{"compound": "amorphous SiO2 with 4.1 OH per 100 Å² of surface", "system": "reaction O-H* + RuO4 → O-RuO3(OH)* at a full inhibitor layer of butylphosphonic acid (bound by BuPO3H2 + OH* → PC4H10O3* + H2O; 3.4 per nm²), less one molecule per cell,, 1.45 nm² periodic slab, gas held at 10 Pa", "method": "transition-state theory on optB88-vdW//r²SCAN+rVV10", "remark": "not checked against measurements; an unconfirmed saddle; one patch of a glass that a learned potential made; the product can fall back, so it assumes a further step that takes 1 s; the slab has a lower form; with estimated vibrations", "log₁₀ of the net reaction rate per surface site (s⁻¹) at 150 °C, side reactions ignored": -18.5, "log₁₀ of the net reaction rate per surface site (s⁻¹) at 250 °C, side reactions ignored": -17.3, "log₁₀ of the net reaction rate per surface site (s⁻¹) at 350 °C, side reactions ignored": -16.4}